DFT results

With DFT (PBEsol), we obtain for NaI2 (C2/m) an average nearest-neighbor distance at the 9-coordinate Na site of 3.621 Å.